{"compound": "RaMg2S3", "space_group": "Immm", "method": "PET-MAD-S 1.6 (machine-learned potential)", "E_f [eV/atom]": -1.92}